Formula  System  Method  Remark  C 1s core ionization energy (relative to the vacuum level of the surface with no adsorbate, calibrated using one experimental peak) [eV]
low-cristobalite SiO$_{2}$ (101) facet terminated by single silanols at 4.9/nm²  C atom (bonded to 3 H and C; one of 6 alike) of intact adsorbed Al(NEt2)3, areal coverage of 0.61 per square nanometer  PBEsol ΔSCF on r²SCAN+rVV10 geometries  its lab check passed, but had no case like this; at best metastable, as a reacted form is lower  289.92